First-principles data

compound	symmetry	functional	remark	result
Ta2Co	Fd-3m, No. 227	r2SCAN	the magnetic order is undecided	net magnetic moment μ 0.57 Bohr magnetons per atom
Ta4WB5	Cmcm, No. 63	PBE	-	volumetric mass density 14.30 g/cc; decomposition energy ΔEd (compound minus competing phases) -1 meV/atom; E_coh per atom 7.96 eV per atom; Fermi-level density of states 0.27 per eV per atom